HSE06 + SOC predicts that holes in TaSiAs (P4/nmm) has a maximum PF/τ at 300 K of 1.0 ×10¹⁰ W/(m K² s), a maximum PF/τ at 600 K of 2.2 ×10¹⁰ W/(m K² s) and a maximum PF/τ at 900 K of 1.8 ×10¹⁰ W/(m K² s).

r2SCAN + SOC gives CB electrons in Rb2TeSe4 (C2/m) (remark: The undoped crystal's own electrons and holes change the coefficient by 10 μV/K or more up to 10¹⁸ per cm³ at 900 K, and the second set's often at heavier doping and lower temperature too. Those values hang on the gap, and on giving electrons and holes the same relaxation time. r2SCAN usually makes a gap too narrow. HSE06 gives these bands a gap of 1.62 eV) a maximum PF/τ at 300 K of 14 ×10¹⁰ W/(m K² s), a maximum PF/τ at 600 K of 41 ×10¹⁰ W/(m K² s) and a maximum PF/τ at 900 K of 64 ×10¹⁰ W/(m K² s).

r2SCAN + SOC gives CB electrons in BaSi2O2N2 (Pbcn) a maximum PF/τ at 300 K of 8.1 ×10¹⁰ W/(m K² s), a maximum PF/τ at 600 K of 16 ×10¹⁰ W/(m K² s) and a maximum PF/τ at 900 K of 24 ×10¹⁰ W/(m K² s).

HSE06 + SOC gives holes in the valence band of ordered AgIn0.5Al0.5Te2 (I-4) a maximum PF/τ at 300 K of 6.0 ×10¹⁰ W/(m K² s), a maximum PF/τ at 600 K of 18 ×10¹⁰ W/(m K² s) and a maximum PF/τ at 900 K of 33 ×10¹⁰ W/(m K² s).

r2SCAN + SOC gives holes in the valence band of InNb3O9 (P2_1) (remark: The holes are so heavy that they may hop rather than move in bands, which the calculation assumes) a maximum PF/τ at 300 K of 14 ×10¹⁰ W/(m K² s), a maximum PF/τ at 600 K of 19 ×10¹⁰ W/(m K² s) and a maximum PF/τ at 900 K of 19 ×10¹⁰ W/(m K² s).

HSE06 + SOC gives CB electrons in Bi6WO12 (R-3) a maximum PF/τ at 300 K of 7.2 ×10¹⁰ W/(m K² s), a maximum PF/τ at 600 K of 17 ×10¹⁰ W/(m K² s) and a maximum PF/τ at 900 K of 24 ×10¹⁰ W/(m K² s).

HSE06 + SOC predicts that electrons in α-B2O3 (P3121) has a maximum PF/τ at 300 K of 10 ×10¹⁰ W/(m K² s), a maximum PF/τ at 600 K of 25 ×10¹⁰ W/(m K² s) and a maximum PF/τ at 900 K of 38 ×10¹⁰ W/(m K² s).

HSE06 + SOC predicts that holes in the valence band of chalcopyrite CdGeP2 has a maximum PF/τ at 300 K of 11 ×10¹⁰ W/(m K² s), a maximum PF/τ at 600 K of 36 ×10¹⁰ W/(m K² s) and a maximum PF/τ at 900 K of 63 ×10¹⁰ W/(m K² s).